Within vdW-DF2, tBuNH2 adsorbed on bare NiSi(010), in the setting Pnma, whose b is the shortest axis (not dissociated, surface concentration 0.89E14 cm-2) (remark: the thin slab distorts; the surface is metastable, as it has a lower form) is found to have a shortest bond from adsorbate N to surface Si of 2.03 Å.

oxygen interstitial defect in a-In-Ga-O, In/Ga = 3/1 (at a site where it rests at charge 0 as a peroxide ion, with O bonded to In at 2.11 Å, In at 2.13 Å, and O bonded to In at 2.12 Å, Ga at 2.14 Å, Fermi level at the conduction band minimum, against ½O2) was studied in DD-PBE0 (remark: a learned potential made the glass; not checked against measurements, and a related check on crystals missed; one site in one model), where its formation energy (charge -2) equals -0.82 eV.

rocksalt MgO ((111) epitaxial film at a biaxial misfit strain of -1%, R3̄m phase) was studied in HSE06 on r2SCAN+rVV10 geometries (remark: not checked against measurements), where its theoretical band gap equals 6.81 eV.

the MoOCl₄* + H* -> MoOCl₃* + HCl* step on the Si-terminated Mo₃Si(110) slab was studied in RPBE//rev-vdW-DF2 (remark: the saddle is only one stage's, and another may be higher; DFT didn't follow the whole path), where its activation barrier from the separately adsorbed reactants equals 0.85 eV.

Within harmonic transition-state theory on rev-vdW-DF2, CH(ad) + O(ad) → C(ad) + OH(ad) on (111)-oriented Rh (remark: this method missed its lab check on barriers) is found to have a log10 of the forward rate constant in s⁻¹ (200 °C, per site at unit coverages) of -5.3, a log10 of the forward rate constant in s⁻¹ (300 °C, per site at unit coverages) of -2.0, a log10 of the forward rate constant in s⁻¹ (400 °C, per site at unit coverages) of 0.3 and a log10 of the backward rate constant in s⁻¹ (300 °C, per site at unit coverages) of 2.6.

Within r2SCAN+rVV10, Al₀.₇₅Sc₀.₂₅N (wurtzite), Lu content 12.5% of cation sites (cell and ions relaxed to zero stress, single Al₃₀Sc₁₂Lu₆N₄₈ SQS cell) is found to have a density of 4.479 g/cm³, an effective polar phonon frequency (perpendicular to c) of 594 cm-1 and an effective polar phonon frequency (along c) of 463 cm-1.

Within DFT-LDA, zincblende Ga₀.₇₅Sc₀.₂₅N with 16.7% In cation substitution (cell and ions relaxed to zero stress, single Ga₂₈Sc₁₂In₈N₄₈ SQS cell) (remark: not checked against measurements) is found to have an energy relative to the wurtzite phase of 41.2 meV per formula unit.

Within HSE06 hybrid DFT, an interstitial sodium atom (Naᵢ) in zinc-blende BP (charge state +1) is found to have a distance from Na to B (the 4 nearest B) of 2.08 Å, a stretching force constant between Na and B (the 4 nearest B) of 8.2 eV/Å², a distance from Na to P (the 6 nearest P) of 2.37 Å and a stretching force constant between Na and P (the 6 nearest P) of 7.0 eV/Å².

Titanium on a lattice site (TiSi) in diamond cubic Si (Fd3̄m) (lowest-energy configuration for each charge state) was studied in DD-r2SCAN, where its transition level above valence band (0/-1) equals 0.97 eV, its pressure coefficient of the transition level's height above the valence band (0/-1) equals 2 meV/GPa and its pressure coefficient of the transition level's depth below the conduction band (0/-1) equals -19 meV/GPa. When Si (Fd-3m) is measured, the defect level above the valence band is 0.26 eV (for Ti, acceptor).

Within DD-PBE0 on HSE06 geometries, Al on Hf's site in HfZrO4 (Pc) (polar orthorhombic phase, Hf and Zr in alternate (001) planes, charge +1, spin 1, about C1 symmetry, nucleus: O with 1 Al at 1.88 Å and 2 Zr at 2.06 to 2.22 Å, 2.61 Å from the atom with the most spin) (remark: a lower, rearranged state exists) is found to have an isotropic ¹⁷O hyperfine coupling a of -5.35 MHz, an axial ¹⁷O hyperfine coupling b (A∥ = a + 2b) of -5.09 MHz and a net spin on the atom (in its Voronoi cell) of 0.064 electrons.

Within HSE06 hybrid DFT, an interstitial chromium atom (Crᵢ) in orthorhombic GeSe (remark: a lower state may be missing; a further charge may be stable; this method missed its lab check) is found to have a highest stable charge of 2 e and a lowest stable charge of 0.00 e.

Tricarbonyl(trimethylenemethane)ruthenium adsorbed on a full inhibitor layer of hexanethiol (bound by HexSH → C6H13S* + ½ H2; 6.1 per nm²) on clean (111) surface of copper (simulation cell cross-section 1.48 nm²) was studied in r2SCAN+rVV10 (remark: not checked against measurements), where its molecular adsorption energy (negative if bound) equals -0.32 eV.

Within HSE06 on r2SCAN+rVV10 geometries, HfO₂ (Pbcn, SG 60) with aluminum at 6.25% of cation sites, charge neutrality being kept by oxygen vacancies at 1.56% of oxygen sites (Hf₃₀Al₂O₆₃ SQS supercell, one configuration, matched to the polar phase's (111) plane at +2% biaxial strain, own lowest-energy orientation) (remark: not checked against measurements) is found to have a highest filled level relative to the polar Pca21 film's (aligned at the anions) of -0.23 eV and a lowest empty level relative to the polar Pca21 film's (aligned at the anions) of 0.08 eV.

Within HSE06 hybrid DFT, interstitial hydrogen close to the interface of m-HfO₂(001) with amorphous SiO₂ (depth of 3.2 Å in amorphous SiO₂ from interface 2, 1 O neighbor(s) in charge state +1, 1 Si neighbor(s) in charge state -1) (remark: one site in one model; one charge is only metastable; its depth differs with its charge; this method missed its lab check) is found to have a transition level above valence band of monoclinic HfO2 (+1/0) of 5.97 eV, a transition level below conduction band of monoclinic HfO2 (+1/0) of -0.29 eV, a transition level above valence band of amorphous SiO2 (+1/0) of 6.58 eV and a transition level below conduction band of amorphous SiO2 (+1/0) of 0.89 eV.

Within r2SCAN meta-GGA, Ba3Ga2Al3 (P63/mmc) (r2SCAN structure) is found to have a ballistic conductance per area (across the (0001) plane) of 0.230 ×10¹⁵ S/m², a ballistic conductance per area (across the (10-10) plane) of 0.229 ×10¹⁵ S/m², a ballistic conductance per area (across the (11-20) plane) of 0.230 ×10¹⁵ S/m² and a ballistic conductance per area (across the (10-11) plane) of 0.239 ×10¹⁵ S/m².

A surface Hf atom (bonded to 6 O, and to O of the adsorbate; 1.8 Å below the adsorbate-free surface's top heavy atom) beside the adsorbed product of the step O-MoF5* + H2O → O-MoF4(OH)* + HF (earlier: MoF6 binds at O-H and loses F as HF) on surface-hydroxylated m-HfO₂(1̄11) (2.3 OH_t and 2.3 OH_br per nm²) (adsorbed at an areal density of 0.76/nm²) was studied in HSE06 ΔSCF on r2SCAN+rVV10 geometries (remark: its lab check passed, but had no case like this; the product may have lower forms; less sure for a transition metal in a compound), where its core-level Hf 4f7/2 binding-energy shift (relative to the substrate's own line) equals 0.18 eV.

Within r2SCAN-D4//PBE0-D3(BJ), the gas-phase reaction Ru(hfac)3 + H2O → Ru(OH)(hfac)2 + Hhfac (hfac: hexafluoroacetylacetonato) (remark: not checked against measurements) is found to have a reaction enthalpy at 298 K of 155.2 kJ/mol.

Within binary-encounter-Bethe (BEB) theory on Hartree-Fock orbitals with an ωB97M-V threshold, gaseous SiH2FCl (name: chlorofluorosilane) is found to have a peak total electron-impact ionization cross section of 7.11 Å².

Sc-for-Al substitution at the CSL interface of Al₃Sc(111) and Ti-terminated TiN(111) (single antisite per 0.87 nm², domain-matched 1:4 in surface cells, rotated 0°, residual strain of -3.4% and -3.4% in the TiN) was studied in RPBE (remark: the same calculation in r2SCAN missed its lab check; an idealized interface, with no sites tried inside the TiN; the conductor would break within itself first), where its Rice-Wang change in the work of separation per antisite atom (negative if embrittling) (antisite atom on the Al3Sc fracture surface) equals -0.38 eV.

A surface Ru atom (bonded to O and 9 Ru, and to In of the adsorbate; 1.2 Å below the adsorbate-free surface's top heavy atom; one of 3 alike) beside reacted InMe3 (split into CH3In (on Ru) and 2 × CH3 (on Ru)) on Ru(0001), with a quarter layer of O in hcp hollows (2×2) (coverage 0.99 per nm²) was studied in PBEsol ΔSCF on r2SCAN+rVV10 geometries (remark: its lab check passed, but had no case like this; other products may be lower), where its core-level Ru 3d5/2 binding energy (from the Fermi level, calibrated to one measured line) equals 279.90 eV and its core-level Ru 3d5/2 binding-energy shift (relative to the substrate's own line) equals -0.09 eV.

Within transition-state theory on r2SCAN+rVV10, the reaction BuPO3H2 → PC4H11O3(H)* (in which the surface's O-H bond parts, with what it took from the surface in brackets; BuPO3H2 = butylphosphonic acid) on amorphous WO₃ with 4.1 OH/nm² (model of the native oxide on W) (1.46 nm² periodic slab, gas held at 10 Pa) (remark: this method missed its lab check on sticking probabilities; no saddle was found; one patch of a glass that a learned potential made; the product can fall back, so it assumes a further step that takes 1 s) is found to have a log10 of the net rate per site in s⁻¹, ignoring competing reactions (150 °C) of 3.6, a log10 of the net rate per site in s⁻¹, ignoring competing reactions (250 °C) of -0.2, a log10 of the net rate per site in s⁻¹, ignoring competing reactions (350 °C) of -2.9 and a log10 of the net rate per site in s⁻¹, ignoring competing reactions (450 °C) of -4.8.

Within PBEsol ΔSCF on r2SCAN+rVV10 geometries, a Cl atom (bonded to Mo, and to Ir of the surface; Cl-Mo 2.72 Å, Cl-surface Ir 2.38 Å) of intact adsorbed MoO2Cl2 on pristine iridium (111) substrate (adsorbed at an areal density of 0.98/nm²) (remark: its lab check passed, but had no case like this; partly dissociated, with a bond stretched by over 18%; at best metastable, as a reacted form is lower) is found to have a core-level Cl 2p3/2 binding energy (from the Fermi level, calibrated to one measured line) of 197.78 eV.

a regular C-C bond near the interface of SiO2 on the polar faces of 4H-SiC (model 4) (1.1 Å into the 4H-SiC from interface 1, the Si face, (0001), of 4H-SiC against SiO2, total charge +1, reaction: among the atoms of C-H-C, a step that breaks C-H and forms C-C and O-H) was studied in HSE06 hybrid DFT (remark: one path at one site in one model; a more direct path may be much lower; the products have a lower arrangement; not checked against measurements), where its reverse barrier equals 1.42 eV.

Interstitial Al in α-SnO (P4/nmm) was studied in r2SCAN+rVV10, where its distance from the Al atom to its nearest neighbour, O (charge +1) equals 1.86 Å.

an extra N atom in amorphous W2N (in one cell, at the highest saddle of the easiest endless path, with nearby atoms W 1.91, W 1.92, W 2.00 Å away, without zero-point energy) was studied in r2SCAN meta-GGA (remark: not checked against measurements; the glass itself settled at a site, which makes this unsure; the glass itself settled at a saddle, which makes this unsure; exchange with the host's own atoms wasn't searched, and may be easier; for H in metallic glasses such barriers are mostly above the measured ones; a learned potential made the glass), where its activation energy of diffusion equals 3.31 eV.

an isolated pair of neutral Ge and Sr atoms (lowest electronic state found, relative to the separate atoms) was studied in scalar-relativistic LDA (remark: not checked against measurements), where its interaction energy (0.7 Å apart) equals 597.4 eV, its interaction energy (0.8 Å apart) equals 354.7 eV, its interaction energy (0.9 Å apart) equals 223.1 eV, its interaction energy (1 Å apart) equals 145.5 eV, its interaction energy (1.1 Å apart) equals 96.45 eV and its interaction energy (1.2 Å apart) equals 64.17 eV.

the gas-phase reaction Ge(NEt2)2 → Ge(NHEt)(NEt2) + C2H4 was studied in ωB97M(2)//PBE0-D3(BJ) (remark: not checked against measurements), where its reaction enthalpy at 298 K equals 59.3 kJ/mol.

the gas-phase dissociative electron attachment e⁻ + AlMe2(SiCl3) → AlMe(SiCl3) + CH3⁻ was studied in ωB97M-V//ωB97X-D3(BJ) (remark: not checked against measurements), where its thermochemical threshold energy at 0 K equals 3.50 eV.

Within r2SCAN + transition-state theory with a kT/h prefactor, ordinary Si–Si bond in the vicinity of the Si(001)/Si₄O₅N₂ interface (1.0 Å into the Si from interface 1, total charge 0, reaction: Si-Si + H2 → Si-H + H-Si) (remark: one path at one site in one model; not checked against measurements) is found to have a log10 of the zero-point-corrected forward rate per second (at 125 °C) of -14.0, a log10 of the zero-point-corrected forward rate per second (at 400 °C) of -2.8, a log10 of the zero-point-corrected reverse rate per second (at 125 °C) of -6.9 and a log10 of the zero-point-corrected reverse rate per second (at 400 °C) of 1.4.

Within r2SCAN-D4//PBE0-D3(BJ), the gas-phase reaction BH2(iBu) → BH2 + iBu (remark: not checked against measurements) is found to have a bond dissociation enthalpy at 298 K of 402.6 kJ/mol.

Within ωB97M-V//r2SCAN+rVV10, the reaction GeCl4 → GeCl3* + Cl* on dried amorphous SiO₂ with 1.4 × 10¹⁴ free OH/cm² and strained, exposed surface Si (simulation cell cross-section 1.45 nm²) (remark: r2SCAN+rVV10 missed its lab check on barriers; one patch of a glass that a learned potential made; the slab has a lower form) is found to have an activation barrier (from the adsorbed state) of 0.60 eV and a transition-state energy (relative to the separated reactants) of -0.03 eV.

Within DFT (PBEsol), the (323) twin interface in beta-tin (remark: not checked against measurements; a lower structure may exist; may depend on the cell's size; the boundary is a wide layer) is found to have a work of separation of 0.91 J/m².